Computed values

When LaPuRb2Te4 (P2/m) is calculated with r2SCAN+rVV10, the electron effective mass m* is 8.80 m_0.
When Br7Cu2RbTl2 (R32) is calculated with r2SCAN+rVV10, the μ_0M is 0.056 T and the spin polarization ratio at the Fermi level is -95 %.
We ran r2SCAN+rVV10 on LuPo (lutetium polonide) (Fm-3m) and found that its ε_1 at 633 nm is -4.0 and its imaginary dielectric function ε_2(633 nm) is 6.8.
We ran r²SCAN on Au3BiCa4 (I4/mmm) and found that its average QTAIM atomic volume of Ca is 14.2 Å3, its average QTAIM atomic volume of Au is 34.6 Å3 and its average QTAIM atomic volume of Bi is 41.3 Å3.
When CsFePO4·6H2O (Imm2) is calculated with r2SCAN+U shifted to the HSE06 gap, the E_onset (direct absorption, α = 1/μm) is 6.13 eV, the calculated absorption onset energy minus bandgap is 2.42 eV, the E_onset (direct absorption, α = 10/μm) is 7.38 eV, the coefficient of direct absorption for 589 nm light is 0.00 per μm and the ideal solar cell efficiency for a 0.5 μm thick absorber with direct absorption only is 0.0 %.
When Cl6SbTlZn (P312) is calculated with r²SCAN, the electronic band gap at the r2SCAN level without SOC is 3.32 eV.
We ran r²SCAN on As2GaKO7 (P-1) and found that its E(VB) − E(VB−1) is 0.05 eV.
When ZnFe2F6 (P42/mnm) is calculated with HSE, the calculated minimum direct band gap is 3.24 eV.
When CoCs4O5Rb2Zn (Cm) is calculated with r2SCAN+U shifted to the HSE06 gap, the refractive index at 589 nm at 40° to the c axis is 1.87, the real part of the refractive index for E ∥ b at 589 nm is 1.91 and the index of refraction at 589 nm along a principal axis tilted 43° from a is 1.94.
We ran r²SCAN on Al3Sc4 (P6/mmm) and found that its slope of ln(magnetic moment) vs. ln(volume) is 2.51 and its B is 74.6 GPa.
When GeNiSiZr2 (C2/m) is calculated with r²SCAN, the C11 is 223 GPa, the C12 is 136 GPa, the C13 is 126 GPa, the C22 is 244 GPa, the C23 is 91.2 GPa and the C33 is 243 GPa.
When Nb5TaW6 (Immm) is calculated with r²SCAN, the reflectance at 450 nm is 53 %, the reflectance at 550 nm is 52 %, the reflectance at 633 nm is 57 % and the reflectance at 650 nm is 60 %.